Simulation summary

compound & space group & system & theory & remark & result & measured \\
\hline
second transition state in the aqueous cleavage of the Si-N bond of SiF3-N(SiH3)2 (a cluster model of silicon nitride) by water (helped by ethylenediamine) & - & 3 further explicit waters, etchant at 1 mol/L, associative path; at this point: 2 H transfers & ωB97M-V/SMD//B3LYP-D4 & - & Si-N Wiberg bond order (bond to the leaving group) 0.74; intrinsic atomic orbital charge on the central Si 1.96 e; intrinsic atomic orbital charge on the leaving N -1.34 e & - \\
reaction C2H6* → 2 CH3* on Si-terminated ZrSi2(021) (axes c < a < b) & - & - & harmonic transition-state theory on r2SCAN+rVV10//rev-vdW-DF2 & the same calculation in rev-vdW-DF2 missed its lab check on barriers & log10 of the forward rate constant in s⁻¹ (200 °C) -8.6; log10 of the forward rate constant in s⁻¹ (300 °C) -4.9; log10 of the forward rate constant in s⁻¹ (400 °C) -2.3; log10 of the backward rate constant in s⁻¹ (300 °C, per site at unit coverages) -16.7; log10 of the reaction probability per collision from the gas (300 °C) -17.1 & - \\
HfF$_{4}$(100) slab & - & reaction Hf(NMe2)* + 3 F* → Hf vacancy + HfF3(NMe2)(g) at a top Hf atom (originally bonded to 6 F), surface area of 1.52 nm² per cell & r2SCAN+rVV10 & not checked against measurements & desorption energy of the etch product 4.06 eV & - \\
monoclinic Pd$_{5}$B$_{2}$ & C2/c & - & rev-vdW-DF2 & - & shortest B-Pd distance 2.130 Å; shortest Pd-Pd distance 2.714 Å & - \\
CoCp(CO)2 adsorbed on β-Si3N4(0001) with 6.0 F and 6.0 NH per nm² & - & coverage 0.67 per nm², intact & HSE06-D3//r2SCAN+rVV10 & not checked against measurements & adsorption energy (negative if bound) -0.63 eV & - \\
Heusler ScPd$_{2}$In & - & crystal structure from r2SCAN & PBEsol + Boltzmann transport with a constant mean free path & not checked against measurements; the lattice has imaginary phonons at 295 K in one or more functionals & transverse orbital magnetoresistance Δρ/ρ (averaged over three axes, with field times mean free path at 100 T nm) 0.95 %; transverse orbital magnetoresistance Δρ/ρ (averaged over three axes, with field times mean free path at 1000 T nm) 29 %; longitudinal orbital magnetoresistance Δρ/ρ (averaged over three axes, with field times mean free path at 100 T nm) 0.32 %; longitudinal orbital magnetoresistance Δρ/ρ (averaged over three axes, with field times mean free path at 1000 T nm) 8.7 % & - \\
Co at the Mo/SiO$_{2}$ coincidence phase boundary, (110) plane of Mo against the O-terminated (0001) plane of α-quartz SiO$_{2}$ & - & A = 1.19 nm² per solute, coincidence lattice of 17:6 surface meshes, azimuthal rotation 4.7°, SiO$_{2}$ strained by -0.9% and -4.3% & RPBE & the same calculation in r2SCAN missed its lab check; an idealized interface, with no sites tried inside the SiO2; the partner has distorted; the conductor would break within itself first; the fracture surfaces are metastable; the bare oxygen-rich face may have a lower form & Rice-Wang change in the work of separation per solute atom (negative if embrittling) (solute on the Mo fracture surface) -1.04 eV & - \\
alpha-Al$_{2}$O$_{3}$ & - & Ta in an interstitial position (Ta$_\text{i}$) & G0W0@r2SCAN + r2SCAN relaxation energies & a lower state may be missing; spin-orbit coupling matters here, and is left out; less sure for a partly filled d or f shell; a charge may not be stable; the host's gap may be too narrow; not converged with the cell's size; not checked against measurements & transition level above valence band (-2/-3) 8.83 eV & - \\
clean Ru(0001) & - & reaction HfCp(NMe2)3 → Hf(C5H5)(NMe2)2* + NMe2* (HfCp(NMe2)3 = (cyclopentadienyl)tris(dimethylamido)hafnium) at a full inhibitor layer of acetic acid (bound by AcOH → C2H3O2* + ½ H2; 7.6 per nm²), A = 1.57 nm², P = 10 Pa & transition-state theory on r2SCAN+rVV10 & not checked against measurements; a structure isn't fully relaxed; a surface atom is drawn up, over an unknown barrier; from a constrained structure, not a true saddle; the final products' energy is unknown; with estimated vibrations & log10 of the net rate per site in s⁻¹, ignoring competing reactions (150 °C) -85.5; log10 of the net rate per site in s⁻¹, ignoring competing reactions (250 °C) -70.5; log10 of the net rate per site in s⁻¹, ignoring competing reactions (350 °C) -60.2 & - \\
amorphous In-Zn oxide (In:Zn = 1:1) & - & In atom (bonded to 5 O at 2.05 to 2.34 Å), defect-free, quenched sample 1 & HSE06 on r2SCAN geometries & such values missed their lab check, which had only other elements; a learned potential made the glass & quadrupole coupling C_Q of ¹¹⁵In -301 MHz & - \\
non-crystalline InGaZnO$_{4}$ formed by cooling at 270 kelvin per picosecond & - & O atom (neighbours Ga at 1.78 Å (which has 4 O), Ga at 1.95 Å (5 O), Ga at 1.96 Å (5 O)), quenched, defect-free, sample ID 7 & LAK ΔSCF on r2SCAN geometries & not checked against measurements; a learned potential made the glass & core-level O 1s binding-energy shift (relative to its element's mean in the defect-free film) -0.11 eV & - \\
the aqueous equilibrium [Au(H2O)2]⁺ + SO3²⁻ ⇌ [Au(SO3)(H2O)]⁻ + H2O & - & ligand, in any protonation state: sulfite & PBE0-D3(BJ)/SMD//B3LYP-D4 with no outer waters & the same calculation in ωB97M-V/SMD missed its lab check; the method's mean absolute error on like measurements is 8.8 log units & log10 of the binding constant at 25 °C 32.7 & - \\
homonuclear pair of neutral chlorine atoms in isolation & - & lowest potential curve found, separated-atom asymptote set to zero & scalar-relativistic CCSD(T) & not checked against measurements & interaction energy (0.35 Å apart) 1824.0 eV; interaction energy (0.4 Å apart) 1291.8 eV; interaction energy (0.45 Å apart) 939.9 eV; interaction energy (0.5 Å apart) 704.3 eV; interaction energy (0.6 Å apart) 427.0 eV; interaction energy (0.7 Å apart) 279.9 eV & - \\
wurtzite GaN co-doped with Zn (8.33% of cation sites) and Ti (8.33% of cation sites) & - & (0001) layer biaxially strained by +2%, one Ga$_{40}$Zn$_{4}$Ti$_{4}$N$_{48}$ quasirandom cell, no configurational averaging & r2SCAN+rVV10 & not checked against measurements & static permittivity perpendicular to c (at fixed strain) 11.09; static permittivity along c (at fixed strain) 12.80 & - \\
wurtzite GaN & P63mc & Li on Ga's site, net spin 2 μB at charge 0 and 1 μB at charge -1 & HISS & this method missed its lab check & transition level above valence band (0/-1) 0.99 eV; transition level below conduction band (0/-1) 3.06 eV & GaN (P63mc): defect level above the valence band 0.75 eV (for Li, acceptor), defect level above the valence band 0.75 eV (for Li, acceptor, approximate, from broad PL band assuming conduction band to acceptor recombination, photoluminescence) \\
borophosphosilicate glass with three B and two P to 14 Si (modelled as Si28B6P4O75) & - & reaction P-O + HF → P-F + H-O of one molecule with one P-O bond, at one 1.56 Å bond picked for a low transition state, with the attacked P bonded to 4 O, and the leaving O to 1 P and 1 Si at an angle of 147° to the bond, with the molecule beside it, before it reacts & r2SCAN+rVV10 & the glass is a bond-switching model & Bader charge of the attacked P 3.79 e; Bader charge of the leaving O -1.60 e; Bader charge of the molecule's F -0.81 e; Bader charge of the transferred H 0.74 e & - \\
attack of HF(aq) that breaks the Si–N bond of Si(NH$_{2}$)$_{2}$F-NHSiH$_{3}$ (a cluster representing silicon nitride) & - & associative pathway, 2 additional explicit waters, etchant concentration 1 mol/L & PBE0-D3(BJ)/SMD//B3LYP-D4 & this method missed its lab check; in ωB97M-V/SMD it lies below a neighboring minimum, so is no barrier from that side & Gibbs energy of the first transition state relative to the separated reactants (Si-F forms, 25 °C) 24.3 kJ/mol; Gibbs energy of the third transition state relative to the separated reactants (H transfer, 25 °C) -33.5 kJ/mol & - \\
Pca2₁ HfO$_{2}$ with 3.12% Sn on the cation sites & - & zero stress, single Hf$_{31}$SnO$_{64}$ SQS, single domain, axis 1 ∥ long axis, axis 3 ∥ P (fluorite reference) & DFT-PBEsol & not checked against measurements & piezoelectric constant d33 -2.2 pm/V; piezoelectric constant d31 -3.2 pm/V; piezoelectric constant d32 -1.7 pm/V; piezoelectric constant d15 -3.0 pm/V; piezoelectric constant d24 7.0 pm/V; piezoelectric constant d33,f of a clamped film (along c) -3.69 pm/V & - \\
single gas-phase pair of neutral N and Zn atoms & - & lowest potential curve found, separated-atom asymptote set to zero & scalar-relativistic PBE0 & not checked against measurements & interaction energy (0.125 Å apart) 10065.7 eV; interaction energy (0.15 Å apart) 7260.1 eV; interaction energy (0.2 Å apart) 4110.6 eV; interaction energy (0.25 Å apart) 2552.5 eV; interaction energy (0.3 Å apart) 1707.5 eV; interaction energy (0.35 Å apart) 1197.4 eV & - \\
splitting of Ta(C$_{2}$H$_{4}$)Cl$_{4}$* into TaCl$_{4}$* and C$_{2}$H$_{4}$* on the Al$_{3}$Ta(110) surface with aluminum as the outermost layer & - & - & RPBE//rev-vdW-DF2 & this method puts whole depositions too far uphill; the program warned about an electronic state & reaction energy (each species adsorbed separately) -0.56 eV & - \\
hydroxylated MgO(111), with 13.1 bridging OH per nm² & - & reaction OH* + CF3COOH → O2CCF3* + H2O (surface group's replacement), 0.91 nm² cell & r2SCAN+rVV10 & - & length of the new Mg-O bond in the product 2.22 Å & - \\
gaseous BH(NMe2) & - & name: (dimethylamido)hydridoboron & ωB97M-V//ωB97X-D3(BJ) & the ion is at best metastable & B 2p share of the extra electron's orbital in the relaxed anion 63 %; B 2s share of the extra electron's orbital in the relaxed anion 23 %; share of the extra electron's orbital in the relaxed anion that lies outside the free atoms' occupied shells 7 %; root-mean-square radius of the extra electron's orbital in the relaxed anion 1.9 Å & - \\
OH-terminated amorphous SiO$_{2}$ (4.1 OH nm⁻²) & - & (cyclopentadienyl)tris(dimethylamido)hafnium adsorbed on a full inhibitor layer of bis(dimethylamino)dimethylsilane (bound by SiMe2(NMe2)2 + H* → SiC4H12N* + C2H7N; 2.1 per nm²), A = 1.45 nm² per cell & r2SCAN+rVV10 & not checked against measurements; one patch of a glass that a learned potential made; the slab has a lower form & molecular adsorption energy (negative if bound) -0.79 eV & - \\
wurtzite GaN co-doped with Sr (12.5% of cation sites) and Sn (12.5% of cation sites) & - & zero external stress, random alloy modelled by one Ga$_{36}$Sr$_{6}$Sn$_{6}$N$_{48}$ SQS & DFT (LDA) & not checked against measurements; the gap is narrow, which makes responses unsure & longitudinal sound speed along c at open circuit 6.84 km/s & - \\
polar Pca2₁ HfO$_{2}$ containing Al on 6.25% of cation sites together with compensating O-site vacancies on 1.56% of O sites & - & (111) layer biaxially strained by -1%, one Hf$_{30}$Al$_{2}$O$_{63}$ quasirandom cell, no configurational averaging & r2SCAN+rVV10 & - & density 10.253 g/cm³; effective polar phonon frequency 292 cm-1 & - \\
near-interface oxygen vacancy in a-Al$_{2}$O$_{3}$/a-InGaZnO$_{4}$ & - & 2.0 Å into the amorphous Al2O3 from interface 1, total charge +1, reaction: H in the O vacancy → the vacancy + H on a nearby anion & DFT-HSE06 & one path at one site in one model; not checked against measurements & forward barrier 2.25 eV & - \\
am-HfO$_{2}$ with a surface F concentration of 6.7 at./nm² & - & - & HSE06 ΔSCF on r2SCAN+rVV10 geometries & its lab check passed, but had no case like this; one small patch, and a learned potential made the glass; the surface is metastable, as it has a lower form; its calibration, in a metal, may not carry over & core-level Hf 4f7/2 binding energy (interior line, about 7 Å deep, from the vacuum level, calibrated to one measured line) 21.89 eV & - \\
short-circuited W(110)/Hf$_{0.5}$Zr$_{0.5}$O$_{2}$(001)/W(110) capacitor with a polar Pca2_1 film & - & 8 cation planes thick, ordered alloy, bcc W strained to fit the film, abrupt single-domain model, polarization counted from cubic fluorite, with Ti in place of all the outermost cations at its top interface, polarized toward the top interface & PBEsol on r2SCAN+rVV10 geometries & the same calculation in HSE06 missed its lab check & electron barrier (interface that the polarization points away from) 1.44 eV; electron barrier (interface that the polarization points toward) 1.67 eV; hole barrier (interface that the polarization points away from) 2.62 eV; hole barrier (interface that the polarization points toward) 2.38 eV & - \\
cubic GaAs & F-43m & Mg_Ga at the Ga core of the perfect 60° dislocation, Burgers vector 1/2⟨110⟩, line along ⟨110⟩, glide plane (111), core structure: glide set, with a 5/7 ring and a single period, one defect per 16.0 Å of line & HSE06 on r2SCAN geometries & the same calculation in r2SCAN missed its lab check in Si; includes the potential of a charged line, which depends on the cell & binding energy to the dislocation (positive if they attract, charge -1) 0.70 eV & - \\
CH$_{2}$CH$_{2}$CH$_{2}$CH$_{2}$CH$_{2}$ ring adsorbed on Hf/N-terminated HfN(100) & - & - & optB88-vdW//rev-vdW-DF2 & the same calculation in rev-vdW-DF2 missed its lab check on binding energies; the program warned about an electronic state & harmonic free energy of adsorption at 10 Pa (200 °C) 0.54 eV; harmonic free energy of adsorption at 10 Pa (300 °C) 0.78 eV; harmonic free energy of adsorption at 10 Pa (400 °C) 1.01 eV & - \\
one N atom replacing one O atom in amorphous In-Ga oxide (In:Ga atomic ratio 1:1) & - & at an O site with original bond lengths of 1.84 and 1.84 Å (Ga–O) and 2.18 Å (In–O) & DFT-HSE06 & a learned potential made the glass; not checked against measurements, and a related check on crystals missed; a single hole may be bound too weakly; one site in one model & transition level below conduction band (0/-1) 0.38 eV; transition level above valence band (0/-1) 2.42 eV & - \\
metal-insulator-metal stack (amorphous HfO$_{2}$, TiN(001) electrodes, O excess of 5.2 atoms/nm²) & - & O atom (bonded to 1 Si at 1.66 Å and 2 Hf at 2.23 to 2.27 Å; bonded to the added Si; 2.0 Å into the amorphous HfO2 from the electrode's outer plane) at Si on Ti's site (0.9 Å outside the electrode's outer plane) in a stack & r2SCAN ΔSCF & atoms' shifts narrowly missed their lab check; one small model of the interface; the stack has a lower, rebuilt form; includes a wider rearrangement of the stack; atoms move off their sites; the oxide's binding energies are probably too high & core-level O 1s binding energy (from the Fermi level, calibrated to one measured line) 530.62 eV & - \\